An isolated sheet of Bi2Te2S [R-3m] (2 layers) was studied in PBE+D3(BJ), where its mean nearest-neighbor separation equals 3.006 angstrom, its z_max − z_min of the atomic positions equals 16.85 angstrom and its mean interlayer spacing ⟨d⟩ equals 9.814 angstrom. Within DFT (PBEsol), the (1 1 0) face of VNiSi (vanadium nickel silicide) [F-43m] (9.6 Å film) is found to have a mean nearest-neighbor separation of 2.298 angstrom, a film thickness (nucleus to nucleus) of 7.809 angstrom and a shortest interatomic distance d_min of 2.251 angstrom. An isolated sheet of TaSnS4 (tantalum tin sulfide) [P2/m] (2 layers) was studied in r2SCAN+D3(BJ), where its mean nearest-neighbor separation equals 2.482 angstrom, its z_max − z_min of the atomic positions equals 8.674 angstrom and its mean interlayer spacing ⟨d⟩ equals 5.807 angstrom. Within DFT (PBE), the Nb3AsP2 (0 1 0) surface [Imm2] (5.1 Å film) is found to have a mean nearest-neighbor separation of 2.479 angstrom, a film thickness (nucleus to nucleus) of 3.621 angstrom and a shortest interatomic distance d_min of 2.389 angstrom. Within DFT (PBEsol), the (100) surface of Zn3SSe2 [Cmc21] (5.9 Å film) is found to have a mean nearest-neighbor separation of 2.346 angstrom, a film thickness (nucleus to nucleus) of 4.200 angstrom and a shortest interatomic distance d_min of 2.316 angstrom. Within DFT (PBEsol), the (100) surface of GaAlN2 [Pmn21] (6.3 Å film) is found to have a mean nearest-neighbor separation of 1.840 angstrom, a film thickness (nucleus to nucleus) of 4.805 angstrom and a shortest interatomic distance d_min of 1.790 angstrom. The (0 1 0) face of TiPtSi (titanium platinum silicide) [Pnma] (3.8 Å film) was studied in DFT (PBEsol), where its mean nearest-neighbor separation equals 2.494 angstrom, its film thickness (nucleus to nucleus) equals 2.441 angstrom and its shortest interatomic distance d_min equals 2.465 angstrom. Within DFT (PBE), the intermetallic Co2Pd (1 1 0) surface [I4/mmm] (9.4 Å film) is found to have a mean nearest-neighbor separation of 2.439 angstrom, a film thickness (nucleus to nucleus) of 7.766 angstrom and a shortest interatomic distance d_min of 2.318 angstrom.